interstitial oxygen at an asymmetric 22° grain boundary in hexagonal close-packed ruthenium, boundary planes (10 $\bar{9}$ $\bar{1}$ 7)/(5 $\bar{1}$1 6 7), site ranked 2 of 136 from the most stable by a learned potential, 0.84 solute atoms per nm² / GGA-PBEsol (remark: not checked against measurements) / segregation energy relative to the most stable bulk Ru site (negative = bound): -2.51 eV